Computed values

SiH3SiH2/CH2CHCH2-covered δ-Ni2Si(100) (b < a < c, Ni-terminated, 2.9 CH2CHCH2/nm²) (1.05 nm² cell) was studied in rev-vdW-DF2 (remark: the layer rearranges into a higher form than its reference, and a lower one may exist; an adsorbate has partly split), where its minimum adsorbate–surface Si–Ni distance equals 2.21 Å, its d_min(Si_ads-Si_surf) equals 2.90 Å, its minimum adsorbate–surface H–Ni distance equals 1.59 Å, its max. Si-H bond length (adsorbate) equals 1.72 Å and its length of the Si–Si bond in the adsorbed state equals 2.83 Å.